Calculated properties

Task: estimate the r²SCAN result for a neutral O-site vacancy in BaRuPtO6 (P312) (27-atom cell, μ_i = μ_i(pure element)).
Answer: formation energy 2.12 eV

Task: estimate the WC result for a neutral Sr-site vacancy (site 2 of 2) in Sr3ScIn12 (P4/mmm) (32-atom cell, μ_i = μ_i(pure element)) (remark: doubtful: it includes the strain energy of another functional's geometry).
Answer: formation energy 2.36 eV

Task: estimate the PET-MAD-S 1.6 (machine-learned potential) result for a neutral Cr-site vacancy in MoCr4 (I4/m) (25-atom supercell, Mo-rich conditions).
Answer: formation energy 3.01 eV

Task: estimate the HSE06 result for a neutral In-site vacancy in La3InO3 (C2/m) (28-atom cell, μ_i = μ_i(pure element)) (remark: doubtful: it includes the strain energy of another functional's geometry).
Answer: formation energy 1.89 eV

Task: estimate the r²SCAN result for a neutral O vacancy (site 4 of 5) in alpha-FeMoO4 (C2/m) (24-atom cell, from the pure elements) (remark: doubtful).
Answer: formation energy 4.48 eV

Task: estimate the HSE06 result for a neutral Zn-site vacancy in Ca2Pd3Zn (R-3m) (24-atom cell, μ_i = μ_i(pure element)) (remark: doubtful: it includes the strain energy of another functional's geometry).
Answer: formation energy 1.81 eV

Q: What does HSE06 give for a neutral Pt-site vacancy (site 3 of 4) in Pt9AlSn2 (P4/mmm) (24-atom cell, μ_i = μ_i(pure element)) (remark: doubtful: it includes the strain energy of another functional's geometry)?
A: The formation energy is 1.48 eV.

Q: What does r²SCAN give for a neutral Pt-site vacancy (site 3 of 3) in Ca2MgPt4Al3 (P-4m2) (40-atom cell, μ_i = μ_i(pure element))?
A: The formation energy is 2.93 eV.

Task: estimate the OFR2 result for a neutral N-site vacancy (next to 4 Mo and 2 Nb) in NbMoN2 (Pmma) (32-atom cell, μ_i = μ_i(pure element)) (remark: doubtful: it includes the strain energy of another functional's geometry).
Answer: formation energy 2.64 eV

Q: What does PET-OMAD-S (machine-learned potential) give for a neutral Sb-site vacancy (site 3 of 6) in In2GaSb3 (P3m1) (36-atom cell, μ_i = μ_i(pure element))?
A: The formation energy is 2.46 eV.

Task: estimate the r2SCAN+rVV10 result for a neutral Mo-site vacancy in KFeMo2O8 (P-3) (36-atom cell, μ_i = μ_i(pure element)).
Answer: formation energy 11.40 eV

Q: What does PET-OMat-S (machine-learned potential) give for a neutral Sr vacancy (9-fold site) in Sr3Pd2As3 (P21/m) (32-atom cell, from the pure elements)?
A: The formation energy is 2.92 eV.